DFT results

Within r²SCANh, SrM (SrFe12O19) (#194) is found to have a magnetic moment of 0.62 μB per atom. In the lab, it shows a saturation moment per atom of 0.631 μB (M-type hexagonal ferrite, low temperature).

C15 LaPt2 was studied in r²SCAN+rVV10, where its magnetic moment equals 0.00 μB per atom.

URu2Si2 (#139) was studied in r2SCAN, where its magnetic moment equals 0.47 μB per atom.

niobium triselenide (NbSe3) (#11) was studied in r²SCAN+D3, where its magnetic moment equals 0.00 μB per atom.